Calculated properties

MgSnF4 in Pmn21
functional: GLLB-SC
remark: doubtful
CBM effective mass: 1.58 mₑ

aluminum orthoniobate (AlNbO<sub>4</sub>) in No. 115, at p = 4 GPa
functional: optB88-vdW
remark: doubtful
CBM effective mass: 0.74 mₑ